{"compound": "HfN", "space_group": "Fm-3m", "system": "Ar trapped at a vacancy of Hf, Ar next to 6 N and 12 Hf", "method": "r²SCAN", "shortest Ar-N distance [Å]": 2.50, "shortest Ar-Hf distance [Å]": 3.15, "distance of Ar from the nearest ideal Hf site (a vacated one) [Å]": 0.00}